Calculated properties

With hybrid DFT (HSE06), we obtain for a vacancy of Si next to interstitial H in diamond cubic Si (Fd-3m) (net spin 1 μB at charge 0 and 2 μB at charge -1) (remark: the spin is unsure) a configuration coordinate displacement ΔQ for the 0/-1 transition of 3.73 amu^½ Å and a maximum atomic displacement between charge states 0 and -1 of 0.29 angstrom.
Calculations on Nb on the Hf site paired with an O monovacancy in m-hafnium oxide (4-coordinate O site, mean O–Hf bond length 2.20 Å, spin-only moments 2 μB (charge -1) and 1 μB (charge -2)) with hybrid DFT (HSE06) yield a configuration coordinate displacement ΔQ for the -1/-2 transition of 2.40 amu^½ Å and a maximum atomic displacement between charge states -1 and -2 of 0.16 angstrom.
Calculations on Mn on Si's site in 4H-SiC (P63mc) (on the quasi-cubic site of Si, net spin 3 μB at charge 0 and 4 μB at charge -1) with DD-r²SCAN yield a configuration coordinate displacement ΔQ for the 0/-1 transition of 0.68 amu^½ Å and a maximum atomic displacement between charge states 0 and -1 of 0.08 angstrom.
With DFT (r2SCAN), we obtain for interstitial H next to interstitial H in α-quartz SiO2 (P3221) (net spin 1 μB at charge -1 and 0 μB at charge -2) (remark: one charge is never the lowest (negative U); the pair isn't bound at some charges) a configuration coordinate displacement ΔQ for the -1/-2 transition of 4.78 amu^½ Å and a maximum atomic displacement between charge states -1 and -2 of 0.81 angstrom.